DFT results

tetragonal CdZnGe2P4 [#82], Tm replacing Cd, in the growth that favours it most; r2SCAN with HSE06 band edges; formation energy with Fermi level in mid gap 1.98 eV
tetragonal ordered Mg0.5Zn0.5Te [#122], native Te interstitial, in the growth that favours it most; r2SCAN+rVV10 with HSE06 band edges (remark: further charges may be stable); formation energy with Fermi level in mid gap 1.88 eV
trigonal ordered Mg0.2Zn0.8S [#156], S vacancy, site 1a at 0 0 0.13, in the growth that favours it most; r2SCAN with HSE06 band edges; formation energy with Fermi level in mid gap 2.04 eV
cubic Fe2TiSi [#225], Ga replacing Si, in the growth that favours it most; r2SCAN with HSE06 band edges; formation energy with Fermi level in mid gap -0.03 eV
double perovskite Ba2ScTaO6 [#225], Ta on the Sc site, in the growth that favours it most; r2SCAN with HSE06 band edges; formation energy with Fermi level in mid gap -3.45 eV
orthorhombic AgHg2BS4 [#31], Li replacing Hg, in the growth that favours it most; r2SCAN with HSE06 band edges; formation energy with Fermi level in mid gap 0.11 eV
triclinic K5Na3Mo4O16 [#1], native Na interstitial, in the growth that favours it most; r2SCAN with HSE06 band edges (remark: further charges may be stable); formation energy with Fermi level in mid gap -0.52 eV
orthorhombic SrThBr6 [#51], Th on the Sr site, in the growth that favours it most; r2SCAN+rVV10 with HSE06 band edges (remark: further charges may be stable); formation energy with Fermi level in mid gap -2.51 eV